Computed values

DFT-r2SCAN gives Hf₃Zr₅Au₈In₄ [Amm2] a formation energy per atom of -0.6 eV per atom.